{"compound": "perovskite NaNbO3", "system": "stress-free, space group R3c, pseudocubic axes a ≤ b ≤ c, single domain at 0 K and fixed strain", "method": "LDA", "remark": "the same calculation in r2SCAN+rVV10 missed its lab check; functionals give different space groups; the cell is polar, so this may be a frozen ferroelectric's response", "lowest principal static permittivity": 40.1, "middle principal static permittivity": 57.3, "highest principal static permittivity": 58.0}
{"compound": "SiHCl3 adsorbed on Rh(211)", "method": "rev-vdW-DF2", "remark": "this method missed its lab check on binding energies; some starts fell apart, so it may be short-lived", "harmonic free energy of adsorption at 10 Pa (200 °C) [eV]": 0.27, "harmonic free energy of adsorption at 10 Pa (300 °C) [eV]": 0.51, "harmonic free energy of adsorption at 10 Pa (400 °C) [eV]": 0.75}
{"compound": "the reaction AlFI2* → AlFI* + I* on Al/Ni-terminated NiAl(110)", "method": "RPBE//rev-vdW-DF2", "remark": "this method puts whole depositions too far uphill; a bond is so stretched that an adsorbate may be little more than its pieces", "reaction energy (each species adsorbed separately) [eV]": -0.14}
{"compound": "a-SiO2 (4.1 OH/nm²)", "system": "reaction O-H* + benzaldehyde → O-(benzaldehyde·H)*, supercell area 1.45 nm², p_gas = 10 Pa", "method": "transition-state theory on rev-vdW-DF2//r2SCAN+rVV10", "remark": "this method missed its lab check on sticking probabilities; one patch of a glass that a learned potential made; the product can fall back, so it assumes a further step that takes 1 s; the slab has a lower form", "log10 of the net rate per site in s⁻¹, ignoring competing reactions (150 °C)": -7.3, "log10 of the net rate per site in s⁻¹, ignoring competing reactions (250 °C)": -8.7, "log10 of the net rate per site in s⁻¹, ignoring competing reactions (350 °C)": -9.8, "log10 of the net rate per site in s⁻¹, ignoring competing reactions (450 °C)": -10.5}
{"compound": "HfO2/Ga-terminated GaAs(001)", "system": "Hf atom (bonded to 7 O at 2.05 to 2.38 Å and 1 H at 2.43 Å; 2.3 Å into the amorphous HfO2 from the interface) in a stack", "method": "PBEsol ΔSCF on HSE06 geometries", "remark": "atoms' shifts narrowly missed their lab check; one small model of the interface; the frozen core made Hf's shifts 21% too large in test molecules", "core-level Hf 4f binding-energy shift (relative to the mean line inside the amorphous HfO2) [eV]": -0.13, "initial-state part of the Hf 4f shift (relative to the mean line inside the amorphous HfO2) [eV]": 0.05, "final-state (screening) part of the Hf 4f shift (relative to the mean line inside the amorphous HfO2) [eV]": -0.18}
{"compound": "gaseous Ti(OtBu)", "system": "name: (tert-butoxo)titanium", "method": "binary-encounter-Bethe (BEB) theory on Hartree-Fock orbitals with an ωB97M-V threshold", "remark": "not checked against measurements; Hartree-Fock's electronic state may differ from DFT's; a ground state's spin is unsure", "total electron-impact ionization cross section at 50 eV [Å²]": 15.6, "total electron-impact ionization cross section at 70 eV [Å²]": 16.3, "total electron-impact ionization cross section at 100 eV [Å²]": 15.9, "total electron-impact ionization cross section at 200 eV [Å²]": 12.6, "total electron-impact ionization cross section at 500 eV [Å²]": 7.48, "total electron-impact ionization cross section at 1000 eV [Å²]": 4.56}
{"compound": "monoclinic ordered Ga0.125Al0.875N", "space_group": "Cm", "system": "tantalum at the aluminum position (Ta_{Al}), alloy with ordered site occupancy, 4b crystallographic site with 4 adjacent nitrogen atoms, 1.89 Å away on average", "method": "DD-RSH-CAM", "zero phonon line (hole capture at charge +1) [eV]": 3.81, "relaxation energy (hole capture at charge +1) [eV]": 0.84, "mean phonon energy (hole capture at charge +1) [meV]": 87, "lower bound on the Huang Rhys factor (hole capture at charge +1)": 9.6, "classical barrier to nonradiative capture (hole capture at charge +1) [eV]": 2.65, "emission peak if radiative (hole capture at charge +1) [eV]": 2.98}
{"compound": "Pt(110) surface carrying 13.8 adsorbed chlorine atoms per nm², with no termination before adsorption", "system": "removal of one surface atom as PtCl4(g), 0.87 nm² surface cell", "method": "rev-vdW-DF2//r2SCAN+rVV10", "remark": "not checked against measurements; a rebuilt layer, which a real surface needn't reach; an upper bound", "removal energy (at the easiest site found, with any ligands taken from the surface) [eV]": 2.53}
{"compound": "N on O's site in amorphous In-Ga oxide (In:Ga = 3:1)", "system": "at an O site originally bonded to Ga at 1.84 Å, Ga at 1.88 Å, In at 2.18 Å, Fermi level at the conduction band minimum, against ½N2 and ½O2", "method": "HSE06 (relaxed in HSE06)", "remark": "a learned potential made the glass; not checked against measurements, and a related check on crystals missed; one site in one model", "formation energy (charge +1) [eV]": 5.10, "formation energy (charge 0) [eV]": 4.78, "formation energy (charge -1) [eV]": 4.15}
{"compound": "P21/c monoclinic phase of HfO2 with Ti dopants occupying 6.25% of cation sites", "system": "epitaxial constraint: polar phase (111), biaxial strain -2%, orientation of lowest energy for this phase, 1 SQS, Hf30Ti2O64", "method": "LDA", "remark": "not checked against measurements; the monoclinic phase is strongly distorted", "shortest edge of the pseudocubic cell [Å]": 4.963, "middle edge of the pseudocubic cell [Å]": 5.082, "longest edge of the pseudocubic cell [Å]": 5.281}
{"compound": "gaseous WCl5(OH)", "system": "name: pentachloro(hydroxo)tungsten", "method": "ωB97X-D3(BJ)", "largest Cl-W-O angle [degrees]": 169}
{"compound": "Sc(OH)2(H2O)–NHSc(OH)2(H2O) + H2O (aqueous Sc–N cleavage, ScN cluster model)", "system": "neat H₂O, hydrolytic route, 3 added explicit H₂O", "method": "ωB97M-V/SMD//B3LYP-D4", "remark": "this method missed its lab check; includes the metal's uptake of water; the metal may hold too few waters; forms with a further bridge, which can be much lower, were left out", "Gibbs energy of the reactant complex relative to the separated reactants (25 °C) [kJ/mol]": -69.1, "Gibbs energy of the transition state relative to the separated reactants (Sc-N breaks and H transfer, 25 °C) [kJ/mol]": -12.3, "Gibbs energy of the product complex relative to the separated reactants (25 °C) [kJ/mol]": -107.2}
{"compound": "acetic acid adsorbed on hydroxylated monoclinic ZrO2(-111), with 4.5 bridging OH per nm²", "system": "associative (non-dissociative) adsorption at 0.75 nm⁻²", "method": "rev-vdW-DF2//r2SCAN+rVV10", "remark": "not checked against measurements; at best metastable, as a reacted form is lower in r2SCAN+rVV10; a bond of the surface opens", "adsorption energy (negative if bound) [eV]": -1.37}
{"compound": "hexagonal lanthanum oxide", "system": "cobalt at the lanthanum position (Co_{La}), lowest-energy structure taken separately for each charge", "method": "DD-r2SCAN", "remark": "not checked against measurements", "relaxation volume (charge -2, Fermi level at the valence band top) [Å³]": 4.1, "relaxation volume (charge -2, Fermi level at the conduction band bottom) [Å³]": 3.1}
{"compound": "amorphous Al2O3 with 7.2 OH per nm²", "system": "reaction [C6H5S]* + MoO2Cl2 → Cl* + [C6H5S]MoO2Cl at a full inhibitor layer of benzenethiol (bound by PhSH + OH* → C6H5S* + H2O; 2.7 per nm²), 1.11 nm² cell", "method": "r2SCAN+rVV10", "remark": "not checked against measurements; one patch of a glass that a learned potential made; the slab has a lower form", "reaction energy (from the separated reactants to the adsorbed products) [eV]": -1.51, "reaction energy (from the separated reactants to the separated products) [eV]": -0.22}
{"compound": "pseudomorphic Au film on Mg(0001)", "system": "θ = 1 ML", "method": "r2SCAN+rVV10", "work function [eV]": 4.55, "shortest distance from the first layer to substrate Mg [Å]": 2.67, "magnitude of the top layer's Hirshfeld spin moment per atom [μB]": 0.00, "top layer's d-band centre relative to the Fermi level [eV]": -4.06}